Simulation summary

## Ru (Fm-3m, no. 225), in tension along [110], other stresses relaxed
DFT-PBEsol results
remark: past the first instability in r2SCAN
σ_true (tension, ε = 5%): 21.6 GPa
σ_true (tension, ε = 7.5%): 29.7 GPa
σ_true (tension, ε = 10%): 35.5 GPa
σ_true (tension, ε = 12.5%): 39.4 GPa
σ_true (tension, ε = 15%): 40.9 GPa
σ_true (tension, ε = 16.2%): 40.8 GPa